DFT results

## SbGaO2S in P4mm, No. 99
GGA-PBEsol results
minimum optical phonon frequency ω_min at the Γ point (imaginary modes negative): 70.88 cm-1
direction-averaged optical dielectric constant: 8.042
static refractive index n(0) averaged over directions: 2.836
Δn (ne − no): -0.469

## potassium fluoroselenite (KSeO2F) in P21/m, No. 11
HSE results
minimum optical phonon frequency ω_min at the Γ point (imaginary modes negative): 43.81 cm-1

## Pd2Cu2Sn in I4mm, on the lattice of Au2Cu2Sn
MACE-MPA-0 (machine-learned potential) results
minimum optical phonon frequency ω_min at the Γ point (imaginary modes negative): 57.99 cm-1

## CaHfV2O8 in I-4m2
r²SCAN results
minimum optical phonon frequency ω_min at the Γ point (imaginary modes negative): 90.72 cm-1
average κL at 300 K: 4.825 W/(m·K)
lattice thermal conductivity κ⊥ (normal to c) at 300 K: 4.597 W/(m·K)
phonon thermal conductivity along the c-axis at 300 K: 5.281 W/(m·K)
orientation-averaged phonon thermal conductivity at 300 K for isotopically pure material: 4.833 W/(m·K)

## TiSnPtS6 in P3m1, No. 156, +5.4% shear strain between [1-100] and [11-20]
PET-MAD-S 1.6+D3(BJ) (machine-learned potential) results
minimum optical phonon frequency ω_min at the Γ point (imaginary modes negative): 27.43 cm-1

## Al5P3As2 in C2, No. 5, on the lattice of Ga5P3As2
GGA-PBEsol results
minimum optical phonon frequency ω_min at the Γ point (imaginary modes negative): 121.7 cm-1
direction-averaged optical dielectric constant: 8.752
static refractive index n(0) averaged over directions: 2.958

## Ba3Pd3Zn3CdSi2 in Cm, No. 8
MACE-MPA-0 (machine-learned potential) results
minimum optical phonon frequency ω_min at the Γ point (imaginary modes negative): 31.08 cm-1

## Ir7Rh2 in P-31m, No. 162
MACE-MPA-0 (machine-learned potential) results
minimum optical phonon frequency ω_min at the Γ point (imaginary modes negative): 100.8 cm-1

## LiTaOsSi in F-43m, No. 216
PET-OMat-S (machine-learned potential) results
minimum optical phonon frequency ω_min at the Γ point (imaginary modes negative): 189.3 cm-1
average κL at 300 K: 26.57 W/(m·K)
orientation-averaged phonon thermal conductivity at 300 K for isotopically pure material: 26.90 W/(m·K)

## VTi3C2N2 in P4/mmm, No. 123
GFN1-xTB (tight binding) results
minimum optical phonon frequency ω_min at the Γ point (imaginary modes negative): 187.1 cm-1

## Y2AgF8 in C2/m
HSE12 results
minimum optical phonon frequency ω_min at the Γ point (imaginary modes negative): 66.99 cm-1

## Hg2ZnSeTe2 in Cm, No. 8
GGA-PBEsol results
minimum optical phonon frequency ω_min at the Γ point (imaginary modes negative): 23.52 cm-1
average κL at 300 K: 1.433 W/(m·K)
orientation-averaged phonon thermal conductivity at 300 K for isotopically pure material: 1.437 W/(m·K)

## Na2POF5 in Imm2, No. 44
PBEsol+U results
minimum optical phonon frequency ω_min at the Γ point (imaginary modes negative): -77.32 cm-1

## YCrF6 in R-3, No. 148, -4.5% biaxial strain in the (0001) plane, other dimensions held
r²SCAN results
minimum optical phonon frequency ω_min at the Γ point (imaginary modes negative): 85.66 cm-1

## MgSc2Hf in P4/mmm, No. 123
r²SCAN results
minimum optical phonon frequency ω_min at the Γ point (imaginary modes negative): 135.6 cm-1

## B2NP in P-4m2
HSE results
minimum optical phonon frequency ω_min at the Γ point (imaginary modes negative): 269.6 cm-1

## TeCl3 in Cm, No. 8, at 6 GPa
HSE06+D3 results
minimum optical phonon frequency ω_min at the Γ point (imaginary modes negative): 60.37 cm-1

## In3Ga2AlP6 in Pmm2, No. 25
PET-OMat-S (machine-learned potential) results
minimum optical phonon frequency ω_min at the Γ point (imaginary modes negative): 51.36 cm-1
average κL at 300 K: 27.49 W/(m·K)
orientation-averaged phonon thermal conductivity at 300 K for isotopically pure material: 27.83 W/(m·K)

## Ra2MgSeO6 in Fm-3m, No. 225
PET-MAD-S 1.6 (machine-learned potential) results
minimum optical phonon frequency ω_min at the Γ point (imaginary modes negative): 112.0 cm-1

## AuPt2Sn in P4/mmm, No. 123
optB88-vdW results
minimum optical phonon frequency ω_min at the Γ point (imaginary modes negative): 53.55 cm-1

## WTi3Si4 in Pmm2, No. 25
PET-OMat-S (machine-learned potential) results
minimum optical phonon frequency ω_min at the Γ point (imaginary modes negative): 121.7 cm-1

## CsRb2I3 in P-3m1
HSE results
minimum optical phonon frequency ω_min at the Γ point (imaginary modes negative): 33.13 cm-1

## MgSiPSb in I212121, No. 24, on the lattice of MgSiPAs
MACE-MPA-0+D3(BJ) (machine-learned potential) results
minimum optical phonon frequency ω_min at the Γ point (imaginary modes negative): 42.76 cm-1

## Cu3Sn in P63/mmc, No. 194, -1% biaxial strain in the (0001) plane
r²SCAN results
minimum optical phonon frequency ω_min at the Γ point (imaginary modes negative): 89.41 cm-1

## Hf5Co in P4/mmm, No. 123
r²SCAN results
minimum optical phonon frequency ω_min at the Γ point (imaginary modes negative): 48.16 cm-1

## HfTi2Mo in Immm, No. 71, on the lattice of HfTi2Cr
HSE results
minimum optical phonon frequency ω_min at the Γ point (imaginary modes negative): 109.0 cm-1

## In2GaAsSb2 in P3m1, No. 156, +0.75% biaxial strain in the (0001) plane
SG4 results
minimum optical phonon frequency ω_min at the Γ point (imaginary modes negative): 24.49 cm-1

## cubic CaGeO3 perovskite in Pm-3m
GGA-PBEsol results
minimum optical phonon frequency ω_min at the Γ point (imaginary modes negative): 110.2 cm-1
direction-averaged optical dielectric constant: 4.393
static refractive index n(0) averaged over directions: 2.096
Δn (ne − no): 0.000

## Ca3SeTe2 in Immm, No. 71
rev-vdW-DF2 results
minimum optical phonon frequency ω_min at the Γ point (imaginary modes negative): 77.40 cm-1

## enargite-type copper thiophosphate, -1% biaxial strain in the (010) plane
r²SCAN results
minimum optical phonon frequency ω_min at the Γ point (imaginary modes negative): 68.05 cm-1
direction-averaged optical dielectric constant: 8.670
static refractive index n(0) averaged over directions: 2.945

## Al4BAs3Sb2 in R3m
r²SCAN results
minimum optical phonon frequency ω_min at the Γ point (imaginary modes negative): 43.68 cm-1

## 1T-NbSe2 in P-3m1
GFN1-xTB (tight binding) results
minimum optical phonon frequency ω_min at the Γ point (imaginary modes negative): 103.3 cm-1